Computed values

HSE06 (VASP, on a learned potential's structure, coarse mesh) predicts that the Cu Σ5(310) grain boundary has a boundary energy of 0.785 J/m².

r²SCAN predicts that a Σ = 9 (221) coincidence site lattice boundary in pure molybdenum has a boundary energy of 2.273 J/m² and an excess volume of 0.272 Å.

r²SCAN predicts that a grain boundary on the (11-21) plane in Ru has a boundary energy of 1.019 J/m², an excess volume of 0.0537 Å and a specific resistance of 0.409 fΩ m².